Calculated properties

1. Co1 Ga1 Mo1 [No. 107]: HSE06 computed energy gap 0.00 eV
2. ordered GaP$_{0.5}$Sb$_{0.5}$ [No. 26]: HSE06 computed energy gap 0.94 eV
3. ordered Ba$_{1.5}$Sr$_{0.5}$Ir$_4$CuSb$_3$ [No. 42]: r²SCAN computed energy gap 0.00 eV
4. Ca1 Pb2 Te3, slab model of the (010) surface, about 10 Å thick, with Zn for the outermost Ca: HSE06 computed energy gap 0.53 eV
5. F1 Lu1 O3 Se1 [No. 11]: GGA-PBEsol computed energy gap 3.73 eV
6. ZrMn2P2 [I4/mmm]: GGA-PBEsol computed energy gap 0.00 eV
7. Ba1 Bi1 Ca2 Pb1 S1 Sb1 [No. 107]: HSE06 computed energy gap 0.78 eV
8. ordered In$_{0.6}$Al$_{0.4}$Sb [No. 44], (100) facet, 6.8 Å film: HSEsol computed energy gap 0.64 eV
9. Ca1 Pd2 Sn1, slab model of the (100) surface, about 8 Å thick (on the ordered crystal's own axes), with Al for the outermost Sn: HSE06 computed energy gap 0.00 eV
10. Rh1 Ru3 [No. 44], (100) facet, 8.1 Å film: HSEsol computed energy gap 0.00 eV
11. Cl1 O3 Se1 Tb1 [No. 62], (010) facet, 7.0 Å film: HSE06 computed energy gap 5.82 eV
12. Ag1 Cu1 H1 P1 S4 [No. 1]: HSE12s computed energy gap 2.94 eV
13. LiMnF4 [P21/c], (010) surface, 9.3 Å film: HSE06 computed energy gap 4.04 eV
14. In2 Pd1 Sr2, slab model of the (001) surface, about 11 Å thick (on the ordered crystal's own axes): HSE06 computed energy gap 0.00 eV
15. Cd2HgTe3 [Pmn21], (010) surface, 13.8 Å film: mBEEF computed energy gap 1.29 eV
16. LaSc3As4Te4 [Pm]: HSE06 computed energy gap 0.36 eV
17. MnP-type IrSi [Pnma], (010) surface, 8.1 Å film: vdW-DF3-opt1 computed energy gap 0.00 eV
18. ZnGeO3 [Pnma], (001) surface, 5.0 Å film: HSEsol computed energy gap 3.23 eV
19. Ag1 Bi1 In1 [No. 71]: LDA computed energy gap 0.00 eV
20. Cu5 Pt1 Sc6 [No. 65], (010) facet, 6.8 Å film: rMS-RPBEl computed energy gap 0.00 eV
21. Al5 Co6 Ta1 [No. 65], (010) facet, 12.2 Å film: HSE06 computed energy gap 0.00 eV
22. Ca6GaAl, (100) film, about 13 Å thick ({110} on the underlying tetragonal axes), with Zn for the outermost Al: HSE06 computed energy gap 0.00 eV
23. Ga1 Mo1 O4 [No. 109]: r²SCAN computed energy gap 0.75 eV
24. Nb2MoSi2 [P4/mbm]: HSE06 computed energy gap 0.00 eV
25. La3GeN, (100) film, about 10 Å thick (on the ordered crystal's own axes), with Lu for the outermost La: HSE06 computed energy gap 0.00 eV
26. Co2Rh3NiAl6 [Immm]: HSE06 computed energy gap 0.00 eV
27. Hf2Ni2AlAs [I-42d]: mBJ computed energy gap 0.47 eV
28. Ge2 N1 Y4 [No. 139]: HSE06 computed energy gap 0.00 eV
29. Cs4Pb2Cl4I3Br [Amm2]: HSE06 computed energy gap 3.27 eV
30. Sn1 Ta1 Te6 Ti1 [No. 1]: HISS computed energy gap 0.00 eV
31. Au1 Pd2 Zn1 [No. 225], (110) facet, 4.4 Å film: WC computed energy gap 0.00 eV
32. Fe5 Sn1 [No. 12], (010) facet, 8.2 Å film: r²SCAN computed energy gap 0.00 eV